First-principles data

Compound	Symmetry	Case	Functional	Remark	Result	observed
La8Sn5Pb	I-4	-	MACE-MPA-0 (machine-learned potential)	-	speed of sound (shear waves, polycrystal) 1.863 km s⁻¹; Debye temperature derived from elastic moduli 190.3 K	-
ordered BiSbSe0.5Te2.5	C2/m	2D sheet, 3 monolayers	r2SCAN+D3(BJ)	-	cleavage energy 0.30 J/m^2	-
Ti2WSi2Ge4	C2	-	PET-OMAD-S (machine-learned potential)	-	modulus of rigidity (Hill average) 104.4 GPa; E_Hill 253.3 GPa; frequency of the highest optical mode at Γ in the computed cell 350.9 cm-1; mixing enthalpy with respect to C222 Ti2WGe6 and C222 Ti2WSi6 21.18 meV atom⁻¹; Hill-averaged Poisson ratio 0.214; aggregate compressional wave velocity VP 6.032 km s⁻¹	-
hcp Au(10-10) surface	P63/mmc	20.2-Å-thick slab	PBE+D3(BJ)	-	WF 5.18 eV	Au (Fm-3m): work function = 5.31 eV (photoelectric)
Cd2HgS3	P3m1	neutral Hg-on-Cd antisite (Hg_Cd) (site 2 of 2), biaxially strained by -1% in the (0001) plane ({111} in cubic notation), cell of 24 atoms	DFT (PBE)	-	mean outward displacement of first-shell atoms from the defect site 0.022 Å; max. displacement of host atoms 0.023 Å	-
Co2NiSi6	P-3m1	-	PBE+SOC	-	density of states N(E) averaged over approximately EF ± 0.4 eV 0.243 states/eV per atom	-
Li4Co3OF8	Cm	Fe substituting for Co (site 2 of 3), 1 in 9	r2SCAN+rVV10	-	total magnetic moment per cell 28 Bohr magnetons; highest spin moment of any atom 3.533 Bohr magnetons	-
ordered Sb2Se1.5Te1.5	Pm	neutral Se-on-Sb antisite (Se_Sb) (next to 4 Se and 2 Te), 40-atom supercell, elemental reference states	r2SCAN+rVV10	doubtful: it includes the strain energy of another functional's geometry	defect formation energy 1.20 eV	-
ZrSnS4	P2/m	-	PET-MAD-S 1.6+D3(BJ) (machine-learned potential)	-	volume per atom 23.0 Å^3/atom	-
TiNiSi2(100) surface	Pmn21	7.6-Å-thick slab	DFT (PBEsol)	-	WF 4.37 eV	-
HfPdBi(110) surface	I4mm	14.3-Å-thick slab	DFT (PBEsol)	-	density of states N(E) averaged over approximately EF ± 0.2 eV 0.727 states/eV per atom	-
C	-	substitutional Ge dopant (Ge_C) in a sheet, 1 out of 32	hybrid DFT (HSE06)	doubtful	valence band maximum below the vacuum level 4.69 eV	-
MgCd2O3	Cm	-	MACE-MPA-0 (machine-learned potential)	-	volume per atom 15.3 Å^3/atom	-
Li3Zr2Ir3B	R3m	-	DFT (PBEsol)	-	a 5.685 Å; c-axis lattice parameter 13.26 Å	-
ZnGeN2	R3m	substitutional C on the N site (C_N) (next to 3 Ge and 1 Zn), 1 out of 14	PBE+D3	doubtful: it includes the strain energy of another functional's geometry	ΔE_sub 1.56 eV	-
BaAlGe	P-6m2	neutral H interstitial (H_i), 24-atom supercell, elemental reference states	PET-OMat-S (machine-learned potential)	-	defect formation energy -0.61 eV	-
TiSi(100) surface	Cmmm	7.3-Å-thick slab	DFT (PBEsol)	-	average distance from each atom to its closest neighbor 2.622 Å; slab thickness between the outermost nuclei 5.491 Å; closest atom–atom distance 2.591 Å	-
Nb2CN	Imm2	neutral native C interstitial (C_i), 32-atom simulation cell	DFT (r2SCAN)	-	density of states N(E) averaged over approximately EF ± 0.4 eV 0.327 states/eV per atom	-
TiS2	P-3m1	2D sheet, 2 monolayers	DFT-LDA	doubtful	density of states N(E) averaged over approximately EF ± 0.2 eV 0.169 states/eV per atom	-
SiGe5N8	R-3m	-	DFT (PBE)	-	conduction-band effective mass 0.32 m0	-
ordered WSe1.25Te0.75	P3m1	substitutional Sb on the Se site (Sb_Se) (site 3 of 5), 1 out of 15	hybrid DFT (HSE06)	doubtful	total magnetic moment per cell 0.499 Bohr magnetons; highest spin moment of any atom 0.133 Bohr magnetons	-
scheelite LaNbO4(001) surface	-	5.7-Å-thick slab	DFT (PBEsol)	-	surface energy σ 0.70 J/m^2	-
ordered Sn0.5Ge0.5O2(110) surface	I41md	6.9-Å-thick slab	DFT-LDA	-	valence band maximum below the vacuum level 8.36 eV	-
ordered Ga2Te0.5S1.5Se	P1	-	MACE-MPA-0 (machine-learned potential)	-	modulus of rigidity (Hill average) 19.32 GPa; E_Hill 48.01 GPa; frequency of the highest optical mode at Γ in the computed cell 311.1 cm-1; mixing enthalpy with respect to Cc Ga2S2Se and Cc Ga2Te2Se 31.06 meV atom⁻¹; Hill-averaged Poisson ratio 0.243; aggregate compressional wave velocity VP 3.660 km s⁻¹	-